First-principles data

Crystal, System, Functional, Result
an isolated pair of neutral Al atoms, "lowest electronic state found, spin-unrestricted", scalar-relativistic r2SCAN, expectation value of S² (0.1 Å apart) 2.00; expectation value of S² (0.125 Å apart) 2.00; expectation value of S² (0.15 Å apart) 2.00; expectation value of S² (0.2 Å apart) 0.00; expectation value of S² (0.25 Å apart) 0.00; expectation value of S² (0.3 Å apart) 0.00
two-atom system of uncharged C and Nb in free space, "lowest electronic state found, unrestricted calculation", scalar-relativistic r2SCAN, expectation value of S² (0.9 Å apart) 3.76; expectation value of S² (1 Å apart) 0.99; expectation value of S² (1.1 Å apart) 0.84; expectation value of S² (1.2 Å apart) 0.82; expectation value of S² (1.3 Å apart) 0.84; expectation value of S² (1.4 Å apart) 0.90
two-atom system of uncharged Si and Zn in free space, "lowest electronic state found, unrestricted calculation", scalar-relativistic r2SCAN, expectation value of S² (1.8 Å apart) 2.01; expectation value of S² (2 Å apart) 2.01; expectation value of S² (2.2 Å apart) 2.02
two-atom system of uncharged Cu and Ta in free space, "lowest electronic state found, unrestricted calculation", scalar-relativistic r2SCAN, expectation value of S² (0.35 Å apart) 2.11; expectation value of S² (0.4 Å apart) 2.05; expectation value of S² (0.45 Å apart) 2.01; expectation value of S² (0.5 Å apart) 2.01; expectation value of S² (0.6 Å apart) 6.01; expectation value of S² (0.7 Å apart) 6.02
two-atom system of uncharged B and Pd in free space, "lowest electronic state found, unrestricted calculation", scalar-relativistic r2SCAN, expectation value of S² (0.125 Å apart) 3.75; expectation value of S² (0.15 Å apart) 3.75; expectation value of S² (0.2 Å apart) 0.76; expectation value of S² (0.25 Å apart) 0.76; expectation value of S² (0.3 Å apart) 0.76; expectation value of S² (0.35 Å apart) 0.77
two-atom system of uncharged He and Cu in free space, "lowest electronic state found, unrestricted calculation", scalar-relativistic r2SCAN, expectation value of S² (0.25 Å apart) 0.76; expectation value of S² (0.3 Å apart) 0.75; expectation value of S² (0.35 Å apart) 0.75; expectation value of S² (0.4 Å apart) 0.75; expectation value of S² (0.45 Å apart) 0.75; expectation value of S² (0.5 Å apart) 0.75
an isolated pair of neutral F and As atoms, "lowest electronic state found, spin-unrestricted", scalar-relativistic r2SCAN, expectation value of S² (1 Å apart) 2.01; expectation value of S² (1.1 Å apart) 2.01; expectation value of S² (1.2 Å apart) 2.01; expectation value of S² (1.3 Å apart) 2.01; expectation value of S² (1.4 Å apart) 2.01; expectation value of S² (1.5 Å apart) 2.01
an isolated pair of neutral Be and V atoms, "lowest electronic state found, spin-unrestricted", scalar-relativistic r2SCAN, expectation value of S² (1.3 Å apart) 3.92; expectation value of S² (1.4 Å apart) 3.97; expectation value of S² (1.5 Å apart) 8.99; expectation value of S² (1.6 Å apart) 9.02; expectation value of S² (1.8 Å apart) 9.06; expectation value of S² (2 Å apart) 8.77
two-atom system of uncharged Be and O in free space, "lowest electronic state found, unrestricted calculation", scalar-relativistic r2SCAN, expectation value of S² (0.25 Å apart) 0.00; expectation value of S² (0.3 Å apart) 0.00; expectation value of S² (0.35 Å apart) 0.00; expectation value of S² (0.4 Å apart) 0.00; expectation value of S² (0.45 Å apart) 0.00; expectation value of S² (0.5 Å apart) 0.00
an isolated pair of neutral Ga and Sr atoms, "lowest electronic state found, spin-unrestricted", scalar-relativistic r2SCAN, expectation value of S² (0.25 Å apart) 3.75; expectation value of S² (0.3 Å apart) 0.75; expectation value of S² (0.35 Å apart) 0.75; expectation value of S² (0.4 Å apart) 0.75; expectation value of S² (0.45 Å apart) 0.76; expectation value of S² (0.5 Å apart) 0.76
an isolated pair of neutral Mn and Hg atoms, "lowest electronic state found, spin-unrestricted", scalar-relativistic r2SCAN, expectation value of S² (0.3 Å apart) 0.75; expectation value of S² (0.35 Å apart) 0.75; expectation value of S² (0.4 Å apart) 0.76; expectation value of S² (0.45 Å apart) 0.76; expectation value of S² (0.5 Å apart) 0.76; expectation value of S² (0.6 Å apart) 3.76
two-atom system of uncharged I and Ta in free space, "lowest electronic state found, unrestricted calculation", scalar-relativistic r2SCAN, expectation value of S² (1.5 Å apart) 1.01; expectation value of S² (1.6 Å apart) 1.01; expectation value of S² (1.8 Å apart) 1.01; expectation value of S² (2 Å apart) 1.01; expectation value of S² (2.2 Å apart) 6.02; expectation value of S² (2.4 Å apart) 6.02
two-atom system of uncharged S and Ga in free space, "lowest electronic state found, unrestricted calculation", scalar-relativistic r2SCAN, expectation value of S² (1.8 Å apart) 0.76; expectation value of S² (2 Å apart) 0.76
system of two uncharged F atoms in free space, "lowest electronic state found, unrestricted calculation", scalar-relativistic r2SCAN, expectation value of S² (0.3 Å apart) 2.03; expectation value of S² (0.35 Å apart) 6.00; expectation value of S² (0.4 Å apart) 6.00; expectation value of S² (0.45 Å apart) 6.00; expectation value of S² (0.5 Å apart) 2.00; expectation value of S² (0.6 Å apart) 0.00
two-atom system of uncharged Pd and Cd in free space, "lowest electronic state found, unrestricted calculation", scalar-relativistic r2SCAN, expectation value of S² (0.8 Å apart) 0.00; expectation value of S² (0.9 Å apart) 0.00; expectation value of S² (1 Å apart) 6.01; expectation value of S² (1.1 Å apart) 2.21; expectation value of S² (1.2 Å apart) 2.01; expectation value of S² (1.3 Å apart) 0.00
two-atom system of uncharged Mo and Pb in free space, "lowest electronic state found, unrestricted calculation", scalar-relativistic r2SCAN, expectation value of S² (0.4 Å apart) 2.01; expectation value of S² (0.45 Å apart) 6.00; expectation value of S² (0.5 Å apart) 2.47; expectation value of S² (0.6 Å apart) 0.00; expectation value of S² (0.7 Å apart) 0.00; expectation value of S² (0.8 Å apart) 0.00
two-atom system of uncharged Te and Os in free space, "lowest electronic state found, unrestricted calculation", scalar-relativistic r2SCAN, expectation value of S² (1.5 Å apart) 0.00; expectation value of S² (1.6 Å apart) 0.00; expectation value of S² (1.8 Å apart) 2.02; expectation value of S² (2 Å apart) 2.04; expectation value of S² (2.2 Å apart) 6.04
two-atom system of uncharged S and Lu in free space, "lowest electronic state found, unrestricted calculation", scalar-relativistic r2SCAN, expectation value of S² (0.25 Å apart) 3.76; expectation value of S² (0.3 Å apart) 0.77; expectation value of S² (0.35 Å apart) 0.76; expectation value of S² (0.4 Å apart) 0.75; expectation value of S² (0.45 Å apart) 0.75; expectation value of S² (0.5 Å apart) 0.75
two-atom system of uncharged Ar and K in free space, "lowest electronic state found, unrestricted calculation", scalar-relativistic r2SCAN, expectation value of S² (1 Å apart) 1.23; expectation value of S² (1.1 Å apart) 0.75; expectation value of S² (1.2 Å apart) 0.79; expectation value of S² (1.3 Å apart) 0.76; expectation value of S² (1.4 Å apart) 0.75; expectation value of S² (1.5 Å apart) 0.75
an isolated pair of neutral Ge and Re atoms, "lowest electronic state found, spin-unrestricted", scalar-relativistic r2SCAN, expectation value of S² (0.35 Å apart) 0.75; expectation value of S² (0.4 Å apart) 0.75; expectation value of S² (0.45 Å apart) 0.76; expectation value of S² (0.5 Å apart) 0.75; expectation value of S² (0.6 Å apart) 0.75; expectation value of S² (0.7 Å apart) 0.75
two-atom system of uncharged Na and V in free space, "lowest electronic state found, unrestricted calculation", scalar-relativistic r2SCAN, expectation value of S² (1 Å apart) 6.13; expectation value of S² (1.1 Å apart) 6.14; expectation value of S² (1.2 Å apart) 6.14; expectation value of S² (1.3 Å apart) 6.15; expectation value of S² (1.4 Å apart) 6.15; expectation value of S² (1.5 Å apart) 6.17
an isolated pair of neutral Cd and Cs atoms, "lowest electronic state found, spin-unrestricted", scalar-relativistic r2SCAN, expectation value of S² (1.4 Å apart) 0.76; expectation value of S² (1.5 Å apart) 0.76; expectation value of S² (1.6 Å apart) 0.76; expectation value of S² (1.8 Å apart) 0.76; expectation value of S² (2 Å apart) 0.76; expectation value of S² (2.2 Å apart) 0.76
an isolated pair of neutral Zn and Te atoms, "lowest electronic state found, spin-unrestricted", scalar-relativistic r2SCAN, expectation value of S² (0.7 Å apart) 2.00; expectation value of S² (0.8 Å apart) 0.00; expectation value of S² (0.9 Å apart) 0.00; expectation value of S² (1 Å apart) 0.00; expectation value of S² (1.1 Å apart) 0.00; expectation value of S² (1.2 Å apart) 0.00
two-atom system of uncharged Ne and Au in free space, "lowest electronic state found, unrestricted calculation", scalar-relativistic r2SCAN, expectation value of S² (0.6 Å apart) 0.75; expectation value of S² (0.7 Å apart) 0.95; expectation value of S² (0.8 Å apart) 0.76; expectation value of S² (0.9 Å apart) 0.76; expectation value of S² (1 Å apart) 0.76; expectation value of S² (1.1 Å apart) 0.75
two-atom system of uncharged Cu and Cd in free space, "lowest electronic state found, unrestricted calculation", scalar-relativistic r2SCAN, expectation value of S² (2.2 Å apart) 0.77; expectation value of S² (2.4 Å apart) 0.77
system of two uncharged He atoms in free space, "lowest electronic state found, unrestricted calculation", scalar-relativistic r2SCAN, expectation value of S² (0.25 Å apart) 2.00; expectation value of S² (0.3 Å apart) 2.00; expectation value of S² (0.35 Å apart) 0.64; expectation value of S² (0.4 Å apart) 0.15; expectation value of S² (0.45 Å apart) 0.00; expectation value of S² (0.5 Å apart) 0.00
two-atom system of uncharged Na and Mn in free space, "lowest electronic state found, unrestricted calculation", scalar-relativistic r2SCAN, expectation value of S² (0.15 Å apart) 2.02; expectation value of S² (0.2 Å apart) 2.01; expectation value of S² (0.25 Å apart) 2.01; expectation value of S² (0.3 Å apart) 2.01; expectation value of S² (0.35 Å apart) 2.04; expectation value of S² (0.4 Å apart) 2.05
an isolated pair of neutral Pd and Cs atoms, "lowest electronic state found, spin-unrestricted", scalar-relativistic r2SCAN, expectation value of S² (0.35 Å apart) 0.75; expectation value of S² (0.4 Å apart) 0.75; expectation value of S² (0.45 Å apart) 0.75; expectation value of S² (0.5 Å apart) 0.75; expectation value of S² (0.6 Å apart) 3.76; expectation value of S² (0.7 Å apart) 3.76
an isolated pair of neutral Nb and Mo atoms, "lowest electronic state found, spin-unrestricted", scalar-relativistic r2SCAN, expectation value of S² (0.7 Å apart) 0.76; expectation value of S² (0.8 Å apart) 0.76; expectation value of S² (0.9 Å apart) 0.76; expectation value of S² (1 Å apart) 0.75; expectation value of S² (1.1 Å apart) 0.75; expectation value of S² (1.2 Å apart) 0.75
an isolated pair of neutral In and Bi atoms, "lowest electronic state found, spin-unrestricted", scalar-relativistic r2SCAN, expectation value of S² (2.6 Å apart) 2.02
an isolated pair of neutral Cr and Rb atoms, "lowest electronic state found, spin-unrestricted", scalar-relativistic r2SCAN, expectation value of S² (2 Å apart) 8.89; expectation value of S² (2.2 Å apart) 8.92; expectation value of S² (2.4 Å apart) 8.93; expectation value of S² (2.6 Å apart) 8.93; expectation value of S² (2.8 Å apart) 8.95
two-atom system of uncharged Ne and Ti in free space, "lowest electronic state found, unrestricted calculation", scalar-relativistic r2SCAN, expectation value of S² (0.125 Å apart) 2.00; expectation value of S² (0.15 Å apart) 2.00; expectation value of S² (0.2 Å apart) 0.67; expectation value of S² (0.25 Å apart) 0.00; expectation value of S² (0.3 Å apart) 0.00; expectation value of S² (0.35 Å apart) 0.00